{"formula": "(010) RhCo2 surface", "sg": "#71", "case": "5.4 Å slab", "xc": "DFT-PBE", "work function [eV]": 4.67}